Computed values

LDA (VWN) gives Co9ZnGa2 in P4/mmm (at the lattice parameters of Cu9ZnGa2) a density of states within about 0.4 eV of the Fermi level of 1.536 states/eV per atom, a spin polarisation near the Fermi level of -78.06 % and a largest spin moment on one atom of 1.583 μB.
DFT-LDA gives Rb2HCl in P4/mmm a hole mass (harmonic mean over directions) of 1.336 m_e, a shear modulus (Hill average) of 8.88 GPa, a Young's modulus (Hill average) of 22.89 GPa, an elastic constant C11 of 31.45 GPa and an elastic constant C12 of 19.63 GPa.
PET-OMat-S (machine-learned potential) predicts that K2MnGeF6 in R-3 (remark: without LO-TO splitting) has a highest zone-center phonon frequency of 439 cm⁻¹.
r2SCAN meta-GGA predicts that NbWGe in P4/nmm has a volume of 16.5 Å³ per atom.
DFT-LDA predicts that Ti5WRu4 in P4/mmm has a density of states within about 0.2 eV of the Fermi level of 0.480 states/eV per atom.
PET-OMat-S (machine-learned potential) predicts that WRhNi2 in I4/mmm has a formation energy of -0.10 eV per atom.
DFT (PBEsol) gives NbMn2Ga in Fm-3m (spins alternating (111) planes) a density of states within about 0.4 eV of the Fermi level of 1.379 states/eV per atom, a largest spin moment on one atom of 0.000 μB and an energy relative to the ferromagnetic start of 109.0 meV per Mn atom.
DFT-LDA gives Cu6AuSn in P-6m2 a calculated band gap of 0.00 eV.
DFT-LDA gives ZnSbAs in P3m1 (on the lattice of HgSbAs) a density of states within about 0.2 eV of the Fermi level of 0.385 states/eV per atom.
r²SCAN+D3(BJ)-ATM gives C14H10P2 in P21/c a formation energy of 0.02 eV per atom.
HSE06+D3(BJ) gives TeAs2 in P-3m1 (-0.75% uniaxial strain along [1-100]) a calculated band gap of 0.00 eV.
r2SCAN meta-GGA predicts that CdPbTe2 in P4/mmm has a density of states within about 0.2 eV of the Fermi level of 0.221 states/eV per atom, a mean Fermi velocity of 4.792 10⁵ m/s, a shear modulus (Hill average) of 23.08 GPa, a Young's modulus (Hill average) of 59.24 GPa, an elastic constant C11 of 75.89 GPa and an elastic constant C12 of 42.43 GPa.
DFT (PBEsol) gives MoPtGe in Pnma a bulk modulus of 233 GPa.
DFT (PBEsol) gives ScGaO3 in Pmn21 a calculated band gap of 3.03 eV.
SevenNet-0 (machine-learned potential) gives InGa3PSb3 in P3m1 a bulk modulus of 40 GPa.
DFT (PBEsol) predicts that BaBi2HfO6 in R3 (applied [0001]–[1-100] shear of +0.75%) (remark: doubtful) has a mean electron effective mass of 0.85 electron masses.
LAK gives LaNiRuIn2 in P4/nmm a calculated band gap of 0.00 eV.
DFT (PBEsol) gives Cr3Rh13 in Amm2 (at 16 GPa) (remark: doubtful) a net magnetic moment of 0.03 μB per atom.
r2SCAN meta-GGA predicts that TaZnAl2 in I4/mmm has a lattice constant a of 3.810 Å, a lattice constant c of 8.601 Å, a density of 7.987 g/cm³, a mean distance to the nearest neighbour of 2.694 Å and a shortest distance from Zn to another atom of 2.694 Å.
PET-OMAD-S (machine-learned potential) predicts that Sn4Ge4SeSTe6 in Pm (-2% biaxial strain in the (001) plane) has a volume of 26.7 Å³ per atom.
r2SCAN meta-GGA predicts that BaRu2Ge2 in Fddd (-1.5% biaxial strain parallel to (010)) has a lattice constant a of 6.381 Å, a lattice constant b of 10.71 Å, a lattice constant c of 12.43 Å, a density of 7.580 g/cm³, a mean distance to the nearest neighbour of 2.597 Å and a shortest distance from Ba to its first shell of neighbours of 3.461 Å.
DFT-LDA gives 3R-WS2 a calculated smallest direct gap of 1.905 eV. In experiments on WS2 (R3m), the smallest direct gap is 2.06 eV (3R, 77 K, A exciton transition energy, exciton binding not added).
MACE-MPA-0 (machine-learned potential) predicts that Pu in Fddd (+3.6% biaxial strain parallel to (010)) has a lowest optical phonon at the zone centre (negative if imaginary) of 127.0 cm⁻¹.
HSE06 hybrid DFT predicts that Rh2Cu7 in Fmmm (at the lattice parameters of Rh2Pt7) has a calculated band gap of 0.00 eV.